First-principles data

orthorhombic Bi1 Sc5 Se4 (space group Immm) by r²SCAN → a-axis lattice constant 3.942 Å, b 5.600 Å, cell length c 19.68 Å, volumetric mass density 5.730 g cm⁻³, average nearest-neighbour interatomic distance 2.739 Å, shortest center-to-vertex distance in the Bi coordination polyhedron 2.800 Å